Simulation summary

Q: What does r2SCAN give for dissolved Re in Hf (P63/mmc, No. 194) (remark: this method missed its lab check on differences between solutes)?
A: The equilibrium activation energy of diffusion by vacancies, from its most stable site is 3.33 eV.